Within rVV10, a 2D form of Ga₂SnI₆ (space group R3, #146) (1 layer) is found to have a directional harmonic mean hole mass ⟨1/m_h*⟩⁻¹ of 1.607 m0.

RbCdInI₆ (space group P312, #149) was studied in r²SCAN, where its elastic constant C33 equals 9.74 GPa, its elastic constant C44 equals 4.91 GPa, its Poisson's ratio (Voigt–Reuss–Hill average) equals 0.321, its longitudinal acoustic velocity (polycrystalline average) equals 2.007 km s⁻¹, its speed of sound (shear waves, polycrystal) equals 1.031 km s⁻¹ and its θ_D^el equals 95.91 K.

The point defect Pb_Ga in Mg₁₄InGa (space group P4/mmm, #123) (1 in 4) was studied in GGA-PBEsol, where its substitution energy E_sub equals -0.03 eV.

The point defect V_Se⁰ in AgGa₂Se₄ (space group P4̄2m, #111) (28-atom cell, from the pure elements) was studied in HSE06 (remark: doubtful: it includes the strain energy of another functional's geometry), where its defect formation enthalpy ΔH_f equals 0.50 eV.

Within SevenNet-0 (machine-learned potential), SrAu₂Sn₂ (space group P1̄, #2) is found to have an average volume per atom of 26.4 Å^3/atom.

IrAl₂ (space group P6̄2m, #189) was studied in r²SCAN, where its unit-cell edge length a equals 7.104 angstrom, its unit-cell edge length c equals 2.973 angstrom, its ρ equals 9.440 g cm⁻³, its mean nearest-neighbor separation equals 2.570 angstrom and its shortest interatomic distance d_min equals 2.512 angstrom.

The point defect Siᵢ⁰ in Si₇C₅Ge₂ (space group Imm2, #44) (28-atom cell) was studied in LDA, where its average DOS within approximately ±0.4 eV of the Fermi level equals 0.128 states/eV per atom.

Within r²SCAN, IrRh₄Al₅ (space group P4/mmm, #123) is found to have an average volume per atom of 13.2 Å^3/atom.